Computed values

## Sn$_2$Pd$_2$NbLu [I$\bar{4}$2d]
r2SCAN results
formation energy per atom: -0.7 eV atom⁻¹

## PtK$_2$As$_2$Se$_6$ [P$\bar{3}$]
r2SCAN+rVV10 results
formation energy per atom: -0.6 eV atom⁻¹